Computed values

[DFT-PBEsol] PdCo2Pt5Ni2 (P2/m, no. 10): bulk modulus = 251 GPa
[DFT-PBEsol] Co4AgAl5 (P4/mmm, no. 123): bulk modulus = 162 GPa
[MACE-MPA-0 (machine-learned potential)] Ir2CoNiAl4 (P4/mmm, no. 123): bulk modulus = 214 GPa
[DFT-PBEsol] CaMg5Se6 (C2/m, no. 12): bulk modulus = 62 GPa
[PET-OMat-S (machine-learned potential)] V2CoNi2Si4 (P3m1): bulk modulus = 156 GPa
[MACE-MPA-0 (machine-learned potential)] CrNi2Sn (Pm-3m) (remark: not the ground state): bulk modulus = 129 GPa
[PET-OMat-S (machine-learned potential)] CaOsCoC2 (I-4m2, no. 119): bulk modulus = 116 GPa
[DFT-r2SCAN] LaRhGa4Si2 (P4/mmm), on the lattice of LaRhAl4Si2: bulk modulus = 103 GPa
[MACE-MPA-0 (machine-learned potential)] Au3AsSe4 (P-43m, no. 215): bulk modulus = 53 GPa
[SevenNet-l3i5 (machine-learned potential)] Pd3Si4 (C2/m): bulk modulus = 129 GPa
[DFT-r2SCAN] HgB4O7 (Cmcm, no. 63): bulk modulus = 217 GPa
[DFT-PBEsol] SrCd2Sn2 (P21/m), on the lattice of SrZn2Sn2: bulk modulus = 91 GPa
[MACE-MPA-0 (machine-learned potential)] Ru3Al2Si (Cmmm, no. 65): bulk modulus = 220 GPa
[WC] ZnTiGa2 (P4/mmm, no. 123): bulk modulus = 119 GPa
[DFT-PBEsol] RhAl (P213, no. 198): bulk modulus = 195 GPa
[SevenNet-l3i5 (machine-learned potential)] CuNbO3 (C2/m, no. 12): bulk modulus = 58 GPa
[SevenNet-l3i5 (machine-learned potential)] Tl2PdF3I (Amm2, no. 38): bulk modulus = 16 GPa
[PET-OMat-S (machine-learned potential)] MnAl2 (P4/mmm, no. 123): bulk modulus = 95 GPa
[MACE-MPA-0 (machine-learned potential)] Ta3Co3Al2 (R32): bulk modulus = 205 GPa
[DFT-r2SCAN] KHfTe2 (R3m, no. 160): bulk modulus = 38 GPa
[MACE-MPA-0 (machine-learned potential)] MgY5Mn3Ni3 (Imm2, no. 44): bulk modulus = 56 GPa
[DFT-PBEsol] TiCoPtAl (I-4m2, no. 119): bulk modulus = 206 GPa
[DFT-r2SCAN] Mg3Zr4Al (P4/mmm, no. 123): bulk modulus = 81 GPa
[SevenNet-l3i5 (machine-learned potential)] AgTlO2 (R-3m, no. 166): bulk modulus = 93 GPa